DFT results

At the r2SCAN+SOC level, the (001) surface of PtCu4 (I4/m) (7.4 Å film) shows a surface energy of 1.8 J/m².
According to HSE12s, W2NiB2(010) (Immm) (4.5 Å film) (remark: doubtful: it includes the strain energy of another functional's geometry) has a surface energy of 3.3 J/m².